DFT results

orthorhombic Ba$_2$Pd$_2$GaAl (Ibam, no. 72) by r2SCAN+rVV10 → unscreened Drude ħω_p 4.12 eV, lowest principal unscreened plasma frequency 1.74 eV, ħω of the lowest plasmon 8.25 eV, localized surface plasmon resonance quality factor −ε$_1$/ε$_2$ at 633 nm 0.47, solar absorptivity of the opaque material 35 %, visible light transmittance of a 10 nm film 32 %
tetragonal CaPt$_4$Zn$_8$ (I4/mmm, no. 139) by r2SCAN → N(E$_F$) 0.33 per eV per atom